Simulation summary

r²SCAN gives a neutral Y-site vacancy in Y2RuNi [Fm-3m, cubic] (32 atoms per supercell) an electronic density of states near the Fermi level (within about 0.4 eV) of 0.586 states/eV per atom.
HSE predicts that Nb4Co5NiAl2 [Amm2, orthorhombic] (remark: doubtful: the cell and its end members may not have kept one structure) has an energy of mixing ΔE_mix (reference states: Nb2Co3Al and Nb2Ni3Al, both in space group P63/mmc) of -11.38 meV per atom.
WC gives TaW4Mo [P-3m1, trigonal] an electronic density of states near the Fermi level (within about 0.2 eV) of 0.381 states/eV per atom.
HSE predicts that a sheet of GaSF (remark: doubtful) has an ionization potential of 7.8 eV.